kesterite Cu2ZnGeS4 (space group I-4), +3% biaxial strain in the (100) plane
functional: PBEsol
mean atomic volume: 18.6 Å³/atom

La₂Zn₃Al (space group Cm)
functional: HISS
calculated band-gap energy: 0.00 eV

MgZr2In (space group Fmmm)
functional: PBEsol
mean density of states in a window of roughly ±0.4 eV centred on EF: 0.884 states/eV per atom
highest zone-center phonon frequency of the computed cell: 279.7 cm⁻¹

In4Sb3Se (space group Pmm2)
functional: LDA
heat of formation: -0.09 eV per atom

Ba₂Nb₂O₇ (space group C2/m), uniaxial strain ε = +3% along [010]
functional: PBEsol
min. optical phonon freq. at Γ (imag. as negative): 57.42 cm⁻¹
one-third of the trace of the high-frequency dielectric tensor: 3.340
long-wavelength index of refraction (isotropic average): 1.827

CsKBiF₆ (space group P3m1)
functional: mBEEF
remark: doubtful: the average over energy may be far from the value at the Fermi level itself, and can even change the other way
mean density of states in a window of roughly ±0.4 eV centred on EF: 0.298 states/eV per atom

CaPbSO6 (space group P312)
functional: HSE06
mean atomic volume: 12.3 Å³/atom

BaLa₂Cu (space group P4mm)
functional: r2SCAN+SOC
heat of formation: 0.03 eV per atom

Ti5MoCo4 (space group P4/mmm)
functional: MACE-MPA-0 (machine-learned potential)
heat of formation: -0.33 eV per atom

NaAuSe (space group F4̄3m)
functional: PET-OMAD-S+D3(BJ) (machine-learned potential)
incompressibility: 58 GPa

Cs₂AuAs (space group Cmcm), -1.5% isotropic strain within the (001) plane
functional: HSE06
calculated lowest direct band-gap energy E_dir: 1.627 eV

CaMgAu₂In₂ (space group P3̄m1)
functional: HSE06
mean atomic volume: 22.7 Å³/atom